Calculated properties

## TlAg2RbSe2 (C2/m, No. 12)
r2SCAN results
electron effective mass: 0.15 m_e

## Ga7InSe7S (P3m1, No. 156), +3% biaxial strain in the (0001) plane, other dimensions held
MS2 results
calculated smallest direct gap: 0.775 eV

## AgScLa2 (I4/mmm, No. 139)
PET-OMat-S (machine-learned potential) results
elastic constant C44: 27.70 GPa
Poisson's ratio (Hill average): 0.281
longitudinal speed of sound in a polycrystal: 3.282 km/s
transverse speed of sound in a polycrystal: 1.810 km/s
elastic Debye temperature: 195.7 K

## RhTa4Si (I422, No. 97)
MACE-MPA-0 (machine-learned potential) results
formation energy: -0.43 eV/atom

## NiCo2Fe3Mn6 (Cm, No. 8), Cm order with 67% unlike pairs
r2SCAN results
density of states within about 0.4 eV of the Fermi level: 1.272 states/eV per atom

## TaZrPb2O6 (Fm-3m, No. 225)
HSE06 results
calculated band gap: 0.00 eV

## Ti4Ni4GeSi3 (Pm)
r2SCAN results
density of states within about 0.4 eV of the Fermi level: 0.471 states/eV per atom

## NiRu2PtGe4 (Pm, No. 6)
PBEsol+DMFT results
calculated band gap: 0.00 eV